With G0W0 from r2SCAN, before the exciton, we obtain for RbSnCl3 [R3c] a computed band gap by G0W0, before the exciton of 5.19 eV.
Calculations on Al2MgTe4 [I-4, no. 82] with G0W0 from r2SCAN, before the exciton yield a computed band gap by G0W0, before the exciton of 3.60 eV.